Calculated properties

(0001) surface of β-Si3N4 bearing 6.0 NH2 and 6.0 NH per square nanometer, band of the Si-N stretch of NH2 bonded to Hf and Si (4 modes per cell) at the reacting site before the step N-H* + N-HfCl3* → (N)2HfCl2* + HCl (earlier: HfCl4 binds at N-H and loses Cl as HCl), 1.5 nm² supercell by r2SCAN+rVV10 -> average length of the stretching bonds 1.758 Å, Cartesian spring constant between the bonded atoms along the internuclear axis 16.5 eV/Å², contrib. of named motion to band 67 %
α-cristobalite SiO2(101) with 4.9 single silanols per nm², band of the Si-O stretch of OH bonded to Si (mixed with the bend of OH bonded to Si; motion of the slab's own bonds; 7 modes per cell) at the reacting site before the step O-SiMe3* + WF6 → O-WF5* + SiMe3F (earlier: SiMe3(NMe2) binds at O-H and loses NMe2 as HNMe2), 1.6 nm² cell by rev-vdW-DF2 -> average length of the stretching bonds 1.645 Å